Computed values

Compound  observed  Functional  Unit-cell edge length a [Å]  Theoretical density [g/cm^3]  Mean nearest-neighbour distance [Å]  Distance from sulfur to the closest atom in its first coordination shell [Å]  Longest S–X distance (X = first-shell neighbor) [Å]
spinel iron thiochromite  a = 9.966 Å (daubreeite, spinel type, 298 K, X-ray diffraction), density 3.83 g/cm³ (daubréelite)  PBE  9.903  3.941  2.314  2.280  2.400